Calculated properties

Ru(0001) with a (2×2) O adlayer at quarter-monolayer coverage in hcp hollows, band of the antisymmetric deformation of CH3 bonded to Al (2 modes per cell) at the reacting site after the step AlMe3 → AlMe2* + Me*, computational cell 1.0 nm² in area by r2SCAN+rVV10 (remark: such values missed their lab check in r2SCAN+rVV10; the product may have lower forms) => intensity-weighted band center in the harmonic approximation 1431 cm-1, harmonic vibrational frequency upon H-to-D isotopic substitution 1035 cm-1
alpha-quartz SiO2 (space group P3221), substitutional S on the O site adjacent to a Li interstitial, net spin moment: 1 μB for charge 0, 0 μB for charge -1 by DFT-r2SCAN (remark: one charge is never the lowest (negative U); the carrier moves to other atoms on the way, and a lower barrier may exist; such barriers missed their lab check, and real ones can be far lower) => Marcus barrier for hole capture in charge state -1 1.01 eV
Al (space group Fm-3m), solute In on the (111) surface, unreconstructed, with the B step (close-packed, with a triangular microfacet), on the vicinal (332) surface with terraces 13.1 Å wide, one In per 8.5 Å of step, with In as an adatom on the terrace, in an fcc hollow by DFT-PBEsol (remark: not checked against measurements; on a coarse k-mesh) => E − E(adatom at its most stable terrace site) 0.04 eV
otherwise H-covered InN(0001), reaction C2H5* → H* + C2H4(g) (β-hydride elimination; the group's β H atom goes to the In atom that bore the alkyl) at two neighbouring top atoms (In-C2H5 and In-H), H on three top atoms in four, 1.30 nm² cell by transition-state theory on HSE06-D3(BJ)//r2SCAN+rVV10 (remark: not checked against measurements; the products lie above the transition state) => log₁₀ of the first-order rate constant for barrier crossing at 400 °C, in s⁻¹ 4.3, log₁₀ of the first-order rate constant for barrier crossing at 550 °C, in s⁻¹ 5.8, log₁₀ of the first-order rate constant for barrier crossing at 700 °C, in s⁻¹ 6.9
monoclinic HfO2(010) between platinum(111) electrodes, O atom (bonded to 3 Hf at 2.02 to 2.22 Å; 2.6 Å from the defect's centre; 3.7 Å into the monoclinic HfO2(010) from the electrode's outer plane) at interstitial O (1.9 Å into the monoclinic HfO2(010) from the electrode's outer plane) in a stack by PBEsol ΔSCF on r2SCAN geometries (remark: atoms' shifts narrowly missed their lab check; one small model of the interface; the oxide's binding energies are probably too high) => O 1s BE (vs. EF, calibrated to one measured line) 529.83 eV
transition state of the oxygen-transfer reaction Pt(PF3)3 + N2O → PtO(PF3)3 + N2 in the gas phase, triplet pathway, step 2 of 2 by ωB97X-D3(BJ) => length of the N–O bond that is cleaved in the reaction 1.51 Å, Mayer bond index of the N-O bond that the reaction cleaves 0.76, distance between the Pt and O atoms that become bonded in the reaction 2.10 Å, Mayer bond index of the Pt-O bond that the reaction creates 0.55
t-Hf0.5Zr0.5O2 (P42/nmc) with 3.12% N on the anion sites and 1.56% compensating O vacancies (per O site), on a (001) polar-phase template at 0% epitaxial strain, in its own energetically favored orientation, one Hf16Zr16O61N2 quasirandom configuration by HSE06 on r2SCAN+rVV10 geometries (remark: the same calculation in r2SCAN+rVV10 missed its lab check) => relative energy (polar Pca2_1 film = 0) 37.4 meV per formula unit
amorphous Ga-Zn oxide (Ga:Zn = 5:1), O atom (bonded to 3 Ga; 3.52 Å from the defect) at interstitial H (charge +1; as a hydroxyl; nearest metals Ga at 2.3 Å, Ga at 2.4 Å, Ga at 2.7 Å, Ga at 2.9 Å and Ga at 3.0 Å) by DFT-r2SCAN (remark: such values missed their lab check; a learned potential made the glass) => ¹⁷O quadrupolar coupling constant C_Q 4.68 MHz, EFG tensor asymmetry 0.72
amorphous InGaZnO_x (In/Ga/Zn molar ratio 4/1/1), In atom (bonded to 6 O; to 7 O without the defect; 2.55 Å from the defect) at an O vacancy (charge +2; the missing O was bonded to 4 In; nearest metals In at 2.0 Å, In at 2.6 Å, In at 2.6 Å, In at 2.7 Å and In at 3.6 Å) by DFT-r2SCAN (remark: not checked against measurements; a learned potential made the glass; includes a lasting rearrangement of the glass; without the cell's charged background, about 0.2 eV higher per unit of positive charge; with the core hole its sign may differ) => initial-state chemical shift of the In 1s binding energy from its mean in the defect-free film -0.06 eV, initial-state In 1s core-level shift (CLS) from the same atom's binding energy in the pristine structure 0.08 eV
reaction Al(N(CH3)2)3* → Al(N(CH3)2)2* + N(CH3)2* on Al-terminated RuAl(100) precovered with 14.9 Al per nm², slab area 1.61 × 10⁻¹⁴ cm² per cell by harmonic transition-state theory on optB88-vdW//rev-vdW-DF2 (remark: the same calculation in rev-vdW-DF2 missed its lab check on clean surfaces' barriers; the surface itself rearranges; the layer is metastable; may be too fast, as any rise to the separated fragments isn't counted) => log10 of the rate constant of the forward reaction in s⁻¹ at 200 °C 3.2, log10 of the rate constant of the forward reaction in s⁻¹ at 300 °C 5.0, log10 of the rate constant of the forward reaction in s⁻¹ at 400 °C 6.3
monoclinic ZrO2 (space group P21/c), Cl on O's site next to Sc on Zr's site, in its lowest form at each charge by DFT-HSE06 (remark: its two charges lie on unlike sites or axes; it may have changed its form; not checked against measurements) => (+2/0) charge transition level above the VBM at -2% biaxial strain in the (001) plane 0.957 eV
Fe on Ga's site with added H near the interface of Si3N4 on the polar faces of GaN, 3.2 Å inside GaN from interface 1, Si3N4/GaN on the (0001) Ga face by DFT-HSE06 (remark: one site in one model; its depth differs with its charge; this method missed its lab check) => a_iso (57Fe, atom with the most spin, q = 0) -24.1 MHz